Computed values

crystal & symmetry & system & method & Sn Mössbauer isomer shift with respect to CaSnO3 or SnO2 [mm/s] & quadrupole splitting (QS) at the Sn site [mm/s] & principal component of the electric field gradient at the tin site [×10²¹ V/m²] & electric field gradient asymmetry η at the tin nucleus \\
\hline
RbTlSnTe2 & C2/m & 119Sn Mössbauer spectrum & r2SCAN+rVV10 & 2.96 & 1.54 & -18.5 & 0.15 \\